Calculated properties

Within r2SCAN meta-GGA, a free-standing 2D crystal of monoclinic ordered MoS1.5Se0.5 (#11) (2L) is found to have an ionization potential (IP) of 5.21 eV.
Within DFT (PBE), a (1 0 0)-oriented orthorhombic ordered Hf0.5Ti0.5O2 surface (#51) (3.9 Å thin film) is found to have an electron affinity (EA) of 4.39 eV.
A free-standing 2D crystal of WSe2 was studied in DFT-LDA, where its electron affinity (EA) equals 3.69 eV.
The (100) surface of In2AlAs3 (I-4m2) (8.4 Å film) was studied in r2SCAN meta-GGA, where its ionization potential (IP) equals 5.25 eV.